Calculations on monoclinic Ga3ScO6 in Cm with TPSS yield a formation energy per atom of -2.33 eV/atom.